Simulation summary

formula; system; theory; remark; QCC C_Q for In-115 [MHz]
a-InGaZnO4 model prepared by cooling at 3 K/ps; In atom (bonded to 6 O at 2.13 to 2.36 Å), sample 4, generated by quenching, no defect introduced; LAK on r2SCAN geometries; "such values missed their lab check, which had only other elements; a learned potential made the glass"; 245